According to TASK, V_O + H near the interface of a-Al2O3 on a-InGa3Zn2O8 (4.9 Å into the amorphous InGa3Zn2O8 from interface 1) (remark: one site in one model; a metastable level in HSE06; the passivant doesn't stay bonded at the defect; the same calculation in HSE06 missed its lab check) has a transition level above valence band of amorphous InGa3Zn2O8 (+2/+1) of 1.29 eV. According to TASK, an O vacancy with added S near the interface of amorphous HfO2 on amorphous InGa3Zn2O8 (0.2 Å into the amorphous HfO2 from interface 1) (remark: one site in one model; a metastable level in HSE06; the glass itself may hold the carrier; includes a wider rearrangement of the stack; the same calculation in HSE06 missed its lab check) has a transition level above valence band of amorphous InGa3Zn2O8 (+2/+1) of 2.43 eV and a transition level above valence band of amorphous InGa3Zn2O8 (+1/0) of 0.95 eV.